First-principles data

interstitial H near the interface of SiO₂ on Si₀.₅Ge₀.₅(001) strained to Si, 1.8 Å into the amorphous SiO2 from interface 1, bonded to 1 Si at charge +1, bonded to 1 Si at charge -1
functional: HSE06
remark: one site in one model; this method missed its lab check
isotropic Ge-73 hyperfine coupling constant of the atom with the largest spin density, charge state 0: -114.1 MHz

Ge3≡Ge• dangling bond near the Al₂O₃/Ge(001) interface, 0.5 Å into the Ge from interface 2, the lower (001) face of Ge against Al2O3
functional: HSE06
remark: one site in one model; this method missed its lab check
isotropic Ge-73 hyperfine coupling constant of the atom with the largest spin density, charge state 0: -263.5 MHz

Si vacancy near the heterointerface of Si₀.₅Ge₀.₅ coherently grown on Si(001), 4.9 Å into the Si0.5Ge0.5 from interface 1, at a site bonded to 2 Ge + 2 Si
functional: HSE06
remark: one site in one model; this method missed its lab check
isotropic Ge-73 hyperfine coupling constant of the atom with the largest spin density, charge state -1: -192.2 MHz

a Ge dangling bond (backed by two Si and one Ge) near the interface of SiO2 on relaxed Si0.25Ge0.75(001), 1.4 Å into the Si0.25Ge0.75 from interface 1
functional: HSE06
remark: one site in one model; this method missed its lab check
isotropic Ge-73 hyperfine coupling constant of the atom with the largest spin density, charge state 0: -133.5 MHz

interstitial hydrogen near the GeO₂/Ge(001) heterointerface, 3.7 Å into the amorphous GeO2 from interface 1, bonded to 1 O at charge +1, bonded to 1 O at charge -1
functional: HSE06
remark: one site in one model; the H stays a proton, with its electrons on the stack's own atoms; this method missed its lab check
isotropic Ge-73 hyperfine coupling constant of the atom with the largest spin density, charge state 0: -910.9 MHz